According to r²SCAN ΔSCF, a vacancy–lanthanum defect pair (V_Al–La_Al) in α-aluminium oxide (charge -3, atom: Al with 6 O at 1.84 to 1.98 Å, 2.4 Å from the defect) (remark: such values missed their lab check, which had only other elements) has a ΔEB(Al 2p) relative to the perfect crystal of -1.55 eV, an initial-state Al 2p binding-energy shift with respect to the pristine crystal of -1.58 eV and a final-state contribution to the Al 2p core-level shift relative to the perfect crystal of 0.03 eV. According to PBEsol ΔSCF on HSE06 geometries, an Al atom (bonded to 4 O at 1.79 to 1.94 Å and 1 Al at 2.46 Å; 1.5 Å from the defect's centre; 2.4 Å into the amorphous Al2O3 from the interface at the Ga face (0001) of Al0.25Ga0.75N) at an O vacancy (charge 0; 2.7 Å into the amorphous Al2O3 from the interface at the Ga face (0001) of Al0.25Ga0.75N) in a stack of Al2O3 on (0001) Al0.25Ga0.75N (remark: atoms' shifts narrowly missed their lab check; one small model of the interface; the glass has partly ordered; atoms move off their sites; the frozen core made Al's shifts 12% off in test molecules) has a ΔBE (Al 2p, same atom, with defect minus without) of -0.64 eV, an initial-state Al 2p binding energy shift relative to the same atom in the defect-free structure of -0.13 eV and a contribution of final-state screening to the aluminum 2p XPS shift compared with the same atom without the defect of -0.51 eV.